Calculated properties

BKS (force field) gives orthorhombic tridymite (silica) (space group C2221, no. 20) (under biaxial strain of +2% in the (001) plane, other dimensions fixed) a min. optical phonon freq. at Γ (imag. as negative) of 30.92 1/cm.